Calculated properties

According to PBEsol on HSE06 geometries, a Li$_\text{Ga}$-Ti$_\text{Ga}$ pair in beta-gallium sesquioxide [C2/m] (charge +1, spin 1, on the Ga site with 4 O at a mean 1.84 Å and the Ga site with 6 O at a mean 2.00 Å, about C1 symmetry, nucleus: Li with 4 O at 1.84 to 1.95 Å, part of the defect, 1.93 Å from the atom with the most spin) has a ⁷Li isotropic hyperfine coupling constant of -1.96 MHz, a lithium-7 axial hyperfine parameter (A∥ − a$_{iso}$)/2 of -0.87 MHz, a C$_{Q}$(⁷Li) of 0.12 MHz and a N↑ − N↓ in the atom's Voronoi cell of -0.005 electrons. At the PBEsol on HSE06 geometries level, a Ga$_\text{Si}$-Li$_\text{i}$ pair in alpha-quartz silicon(IV) oxide (charge +1, spin 1/2, about C1 symmetry, nucleus: Li with 4 O at 1.93 to 2.00 Å, 1 Si at 2.59 Å and 1 Ga at 2.63 Å, part of the defect, 3.97 Å from the atom with the most spin) (remark: HSE06, which gave the structure, may spread the hole too far) shows a ⁷Li isotropic hyperfine coupling constant of -0.32 MHz, a lithium-7 axial hyperfine parameter (A∥ − a$_{iso}$)/2 of 0.29 MHz, a C$_{Q}$(⁷Li) of -0.10 MHz and a N↑ − N↓ in the atom's Voronoi cell of 0.000 electrons.